| formula | space group | method | remark | result |
|---|---|---|---|---|
| K4Li4SeS3 | I4mm | DFT (PBEsol) | - | shear modulus (Hill average) 18.29 GPa; Young's modulus (Hill average) 45.36 GPa; highest zone-centre vibration of the computed cell 407.7 cm⁻¹; energy of mixing from KLiSe and KLiS in the P4/nmm structure 3.767 meV/atom; Poisson's ratio (Hill average) 0.240; longitudinal speed of sound in a polycrystal 4.834 km/s |
| TaVCu6Zn4 | I4/mmm | MACE-MPA-0 (machine-learned potential) | - | shear modulus (Hill average) 41.39 GPa; Young's modulus (Hill average) 111.3 GPa; highest zone-centre vibration of the computed cell 208.5 cm⁻¹; energy of mixing from TaCu3Zn2 and VCu3Zn2 in the P4/mmm structure -2.852 meV/atom; Poisson's ratio (Hill average) 0.345; longitudinal speed of sound in a polycrystal 4.377 km/s |
| Fr2K2OBrCl | I4mm | DFT (PBEsol) | - | shear modulus (Hill average) 5.22 GPa; Young's modulus (Hill average) 13.86 GPa; highest zone-centre vibration of the computed cell 244.2 cm⁻¹; energy of mixing from Fr2K2OBr2 and Fr2K2OCl2 in the I4/mmm structure 1.315 meV/atom; Poisson's ratio (Hill average) 0.326 |
| Cd3HgSe2Te2 | P3m1 | PET-OMat-S (machine-learned potential) | - | shear modulus (Hill average) 13.99 GPa; Young's modulus (Hill average) 37.38 GPa; elastic constant C11 57.59 GPa; elastic constant C12 31.02 GPa; elastic constant C13 25.41 GPa; elastic constant C33 63.53 GPa |
| InSb3Se3Te3 | Pm | rVV10 | - | shear modulus (Hill average) 15.72 GPa; Young's modulus (Hill average) 40.96 GPa; Poisson's ratio (Hill average) 0.303 |
| Hf2RuRh | P4/mmm | PET-OMat-S (machine-learned potential) | - | shear modulus (Hill average) 54.51 GPa; Young's modulus (Hill average) 148.8 GPa; elastic constant C11 234.1 GPa; elastic constant C12 167.8 GPa; elastic constant C13 146.7 GPa; elastic constant C33 259.1 GPa |
| MgCd3S2Se2 | Pm | SevenNet-0+D3(BJ) (machine-learned potential) | - | shear modulus (Hill average) 7.83 GPa; Young's modulus (Hill average) 22.33 GPa; Poisson's ratio (Hill average) 0.427; longitudinal speed of sound in a polycrystal 3.638 km/s; transverse speed of sound in a polycrystal 1.301 km/s; elastic Debye temperature 148.2 K |
| AgAlSiSe4 | I-4 | PET-OMAD-S (machine-learned potential) | - | shear modulus (Hill average) 20.06 GPa; Young's modulus (Hill average) 50.94 GPa; elastic constant C11 52.37 GPa; elastic constant C12 23.81 GPa; elastic constant C13 30.99 GPa; elastic constant C33 58.11 GPa |
| SrTiIrGa | F-43m | MACE-MPA-0 (machine-learned potential) | - | shear modulus (Hill average) 7.73 GPa; Young's modulus (Hill average) 22.68 GPa; elastic constant C11 154.6 GPa; elastic constant C12 98.04 GPa; elastic constant C44 1.89 GPa; Poisson's ratio (Hill average) 0.468 |
| LiScCu4 | F-43m | PET-OMAD-S (machine-learned potential) | - | shear modulus (Hill average) 44.18 GPa; Young's modulus (Hill average) 115.5 GPa; elastic constant C11 145.1 GPa; elastic constant C12 77.02 GPa; elastic constant C44 52.61 GPa; Poisson's ratio (Hill average) 0.307 |
| CdHgBe4S6 | P3m1 | PET-OMat-S (machine-learned potential) | - | shear modulus (Hill average) 24.13 GPa; Young's modulus (Hill average) 64.96 GPa; elastic constant C11 106.5 GPa; elastic constant C12 41.17 GPa; elastic constant C13 43.79 GPa; elastic constant C33 180.9 GPa |
| Ag2GeTe2O | Cmc2_1 | MACE-MPA-0 (machine-learned potential) | - | shear modulus (Hill average) 10.31 GPa; Young's modulus (Hill average) 27.24 GPa; Poisson's ratio (Hill average) 0.321; longitudinal speed of sound in a polycrystal 2.647 km/s; transverse speed of sound in a polycrystal 1.360 km/s; elastic Debye temperature 149.7 K |
| scheelite-type ScVO4 | I4_1/a | DFT (PBEsol) | - | shear modulus (Hill average) 38.77 GPa; Young's modulus (Hill average) 108.2 GPa; elastic constant C11 298.5 GPa; elastic constant C12 146.8 GPa; elastic constant C13 110.7 GPa |
| Si3Ge2Sn | I-4m2 | DFT (PBEsol) | - | shear modulus (Hill average) 45.24 GPa; Young's modulus (Hill average) 112.7 GPa; elastic constant C11 137.9 GPa; elastic constant C12 34.82 GPa; elastic constant C13 50.13 GPa; elastic constant C33 119.0 GPa |
| Hf2NSe | P6_3/mmc | SevenNet-0 (machine-learned potential) | - | shear modulus (Hill average) 68.87 GPa; Young's modulus (Hill average) 182.2 GPa; elastic constant C11 253.0 GPa; elastic constant C12 110.0 GPa; elastic constant C13 133.0 GPa; elastic constant C33 298.1 GPa |
| Ru4CoAl5 | P4/mmm | PET-OMat-S (machine-learned potential) | - | shear modulus (Hill average) 97.64 GPa; Young's modulus (Hill average) 249.9 GPa; elastic constant C11 278.3 GPa; elastic constant C12 138.8 GPa; elastic constant C13 143.7 GPa; elastic constant C33 291.2 GPa |
| ZnCd3Sb4P4 | P1 | MACE-MPA-0 (machine-learned potential) | - | shear modulus (Hill average) 12.02 GPa; Young's modulus (Hill average) 31.99 GPa; highest zone-centre vibration of the computed cell 347.8 cm⁻¹; energy of mixing from CdSbP and ZnSbP in the C2 structure 0.370 meV/atom; Poisson's ratio (Hill average) 0.331; longitudinal speed of sound in a polycrystal 3.011 km/s |
| MnFe2In | Fm-3m | DFT-LDA | not the ground state; doubtful | shear modulus (Hill average) 90.40 GPa; Young's modulus (Hill average) 237.0 GPa; elastic constant C11 280.0 GPa; elastic constant C12 173.4 GPa; elastic constant C44 128.8 GPa; Poisson's ratio (Hill average) 0.311 |
| Sc7AlN8 | Cmmm | PET-OMat-S (machine-learned potential) | - | shear modulus (Hill average) 148.0 GPa; Young's modulus (Hill average) 355.3 GPa; Poisson's ratio (Hill average) 0.200; longitudinal speed of sound in a polycrystal 9.690 km/s; transverse speed of sound in a polycrystal 5.933 km/s; elastic Debye temperature 871.6 K |
| Ta3V2W | Cmmm | PET-MAD-S 1.6 (machine-learned potential) | - | shear modulus (Hill average) 45.55 GPa; Young's modulus (Hill average) 124.9 GPa; Poisson's ratio (Hill average) 0.371; longitudinal speed of sound in a polycrystal 3.973 km/s; transverse speed of sound in a polycrystal 1.798 km/s; elastic Debye temperature 238.2 K |
| CdHg2ZnTe4 | Amm2 | BEEF-vdW | - | shear modulus (Hill average) 12.76 GPa; Young's modulus (Hill average) 33.80 GPa; highest zone-centre vibration of the computed cell 142.2 cm⁻¹; energy of mixing from Cd3ZnTe4 and Hg3ZnTe4 in the Amm2 structure 1.169 meV/atom; Poisson's ratio (Hill average) 0.324; longitudinal speed of sound in a polycrystal 2.792 km/s |
| Rb4TlF5 | I4 | PET-MAD-S 1.6 (machine-learned potential) | - | shear modulus (Hill average) 12.67 GPa; Young's modulus (Hill average) 33.33 GPa; elastic constant C11 57.05 GPa; elastic constant C12 18.21 GPa; elastic constant C13 15.38 GPa; elastic constant C33 59.67 GPa |
| Pt2Al3 | P-3m1 | PET-OMAD-S (machine-learned potential) | - | shear modulus (Hill average) 76.87 GPa; Young's modulus (Hill average) 197.3 GPa; elastic constant C11 245.8 GPa; elastic constant C12 105.1 GPa; elastic constant C13 94.63 GPa; elastic constant C33 285.3 GPa |
| PtAl5 | P-3m1 | EAM (force field) | doubtful: it relaxed to a cell whose proportions differ from the given one's by over 8% | shear modulus (Hill average) 36.12 GPa; Young's modulus (Hill average) 95.97 GPa; elastic constant C11 172.2 GPa; elastic constant C12 86.62 GPa; elastic constant C13 65.01 GPa; elastic constant C33 102.1 GPa |